Calculations on Zr$_3$S$_2$Se$_4$ (P$\bar{3}$m1, trigonal) (biaxially strained by -2% in the (0001) plane) with HSE06+D3(BJ) yield a computed E$_g$ of 0.34 eV.

With r²SCAN+SOC, we obtain for Zn$_4$Au (Immm, orthorhombic) (constrained to the AuAg$_4$ lattice) a DOS near E$_F$ (about ±0.2 eV) of 0.322 states/eV per atom.

With HSE06, we obtain for Li2MgThTe4 (P2/m) an average electron effective mass of 0.47 m_e.

With DD-RSH-CAM, we obtain for BiRbSeTe (R3m, rhombohedral) a computed E$_g$ of 1.75 eV.

Calculations on Si-III (ε = +3% along [001], all other strain components zero) with r²SCAN yield a minimum optical phonon frequency ω$_{min}$ at the Γ point (imaginary modes negative) of 175.2 cm-1.

Calculations on spinel Ga$_2$ZnO$_4$ with HSE06 yield a computed E$_g$ of 4.40 eV.

With r²SCAN, we obtain for the titanium aluminum oxide TiAlO₃ (R3̄, no. 148) (constrained to the TiRuO₃ lattice) a ⟨d$_{NN}$⟩ of 1.976 Å and a mean bond length between the Al site and its 6 nearest neighbours of 1.995 Å.

With PBEsol, we obtain for HfZrN (Cmmm) a mean atomic volume of 15.4 Å3/atom.

With HSE06, we obtain for MgZn3Se2Te2 (P3m1) (-1.2% biaxial strain in the (0001) plane) a computed E$_g$ of 1.65 eV.

Calculations on GaAl2As2Sb (I-4m2) with HLE17 yield a hole effective mass m$_h$* harmonically averaged over directions of 0.191 m_e.

Calculations on Ta2Ge (I4/mcm) (on the lattice of Hf2Ge) with mBEEF yield a DOS near E$_F$ (about ±0.2 eV) of 0.638 states/eV per atom.

Calculations on Pd$_3$CoNb$_2$ (C2, monoclinic) with PBEsol yield a DOS near E$_F$ (about ±0.4 eV) of 0.879 states/eV per atom, a G$_{Hill}$ of 75.41 GPa, an isotropic Young's modulus in the Voigt–Reuss–Hill (VRH) scheme of 203.2 GPa, a highest Γ-point phonon frequency of the simulation cell of 255.6 cm-1, an energy of mixing ΔE$_{mix}$ (reference states: NbPd$_2$ and NbCo$_2$, both in space group Immm) of 57.91 meV atom⁻¹ and a VRH Poisson's ratio of 0.347.

With MACE-MPA-0 (machine-learned potential), we obtain for Zn$_4$HgSSe$_4$ (R3m, rhombohedral) (biaxially strained by -1% in the (10$\bar{1}$0) plane) a mean atomic volume of 24.0 Å3/atom.

Calculations on Co$_5$Si (Amm2, orthorhombic) with HSE06 (remark: doubtful: this method may have relaxed the cell to another structure than the given one) yield a DOS near E$_F$ (about ±0.4 eV) of 0.301 states/eV per atom and a spin polarization near the Fermi level of -34.40 %.

Calculations on CSi$_2$ (I$\bar{4}$m2, tetragonal) with PET-OMAD-S (machine-learned potential) yield a mean atomic volume of 12.9 Å3/atom.

Calculations on MoY$_2$O$_2$ (I4/mmm, tetragonal) with HSE06 (remark: not the ground state; doubtful) yield a spin polarization near the Fermi level of -64.49 %.

Calculations on NbN (I4$_1$md, tetragonal) (biaxially strained by +2.4% in the (001) plane) with HSE06 yield a computed E$_g$ of 0.95 eV. As measured, unstrained NbN (phase not stated) has a band gap of 0 eV (a metal, no gap).

Calculations on ZnAt$_2$ (C2/c, monoclinic) with rVV10 (remark: doubtful: it relaxed to a cell whose proportions differ from the given one's by over 8%) yield a mean atomic volume of 40.1 Å3/atom.

Calculations on tetragonal scheelite VBiO$_4$ (ε_[001] = +2%, uniaxial) with LDA yield an E(ε) − E(0) of 1.936 meV atom⁻¹ and a uniaxial stress σ (positive in tension) of 2.461 GPa.

Calculations on AlCuRuIr (F$\bar{4}$3m, cubic) with PBEsol yield a mean atomic volume of 12.9 Å3/atom.

With rSCAN, we obtain for ScAl2N3 (P-6m2) (+1.5% uniaxial strain along [1-100], other dimensions held) a computed E$_g$ of 2.86 eV.

With PBEsol, we obtain for CaZn2 (Fd-3m) an electron-phonon resistivity at 300 K of 16.2 μΩ-cm.

With optPBE-vdW, we obtain for LaO (Fddd, orthorhombic) an E$_f$ of -3.02 eV atom⁻¹.

With TASK, we obtain for Au$_4$NaKRb$_2$Se$_2$S$_2$ (Imm2, orthorhombic) an average electron effective mass of 0.53 m_e.